Calculated properties

According to PBEsol + Boltzmann transport with electron-phonon scattering, rocksalt SnAs (remark: the same calculation in r2SCAN missed its lab check; the phonons aren't converged) has a ρph(295 K) of 7.46 uOhm cm and a λ_mfp at 295 K, from ρλ/ρe-ph of 12.5 nm.

According to r²SCAN + Boltzmann transport with electron-phonon scattering, CaAg [Cmcm] (a < c < b) (remark: this method missed its lab check) has an a-axis phonon-limited resistivity at 295 K of 15.1 uOhm cm, an electron-phonon resistivity at 295 K along [010] of 13.5 uOhm cm, a phonon-limited electrical resistivity along c at 295 K of 7.49 uOhm cm, an electron-phonon resistivity ρe-ph at 295 K (inverse of the orientationally averaged conductivity) of 11.0 uOhm cm and a λ_mfp at 295 K, from ρλ/ρe-ph of 12.2 nm.

At the r²SCAN + Boltzmann transport with electron-phonon scattering level, ScCu₂ [I4/mmm] (remark: this method missed its lab check) shows an a-axis phonon-limited resistivity at 295 K of 11.9 uOhm cm, a phonon-limited electrical resistivity along c at 295 K of 14.4 uOhm cm, an electron-phonon resistivity ρe-ph at 295 K (inverse of the orientationally averaged conductivity) of 12.6 uOhm cm and a λ_mfp at 295 K, from ρλ/ρe-ph of 11.0 nm.

At the PBEsol + Boltzmann transport level, LaCu₂ [P6/mmm] (remark: the same calculation in r2SCAN missed its lab check) shows an a-axis phonon-limited resistivity at 295 K of 15.0 uOhm cm, a phonon-limited electrical resistivity along c at 295 K of 26.0 uOhm cm and a directionally averaged electron-phonon resistivity at 295 K of 17.5 uOhm cm.

At the PBEsol + Boltzmann transport with electron-phonon scattering level, CsCl-type IrAl (remark: the same calculation in r2SCAN missed its lab check) shows a ρph(295 K) of 3.23 uOhm cm and a λ_mfp at 295 K, from ρλ/ρe-ph of 70.7 nm.

According to r²SCAN + Boltzmann transport with electron-phonon scattering, fluorite-type CoSi₂ [Fm3̄m] (remark: this method missed its lab check) has a ρph(295 K) of 8.77 uOhm cm and a λ_mfp at 295 K, from ρλ/ρe-ph of 10.6 nm.

At the PBEsol + Boltzmann transport with electron-phonon scattering level, epsilon-ZrH2 [I4/mmm] (remark: the same calculation in r2SCAN missed its lab check) shows an a-axis phonon-limited resistivity at 295 K of 13.0 uOhm cm, a phonon-limited electrical resistivity along c at 295 K of 12.3 uOhm cm, an electron-phonon resistivity ρe-ph at 295 K (inverse of the orientationally averaged conductivity) of 12.8 uOhm cm and a λ_mfp at 295 K, from ρλ/ρe-ph of 15.0 nm.

According to RPBE + Boltzmann transport with electron-phonon scattering, LuPd3 [Pm-3m] (remark: the same calculation in r2SCAN missed its lab check) has a ρph(295 K) of 10.3 uOhm cm and a λ_mfp at 295 K, from ρλ/ρe-ph of 13.2 nm.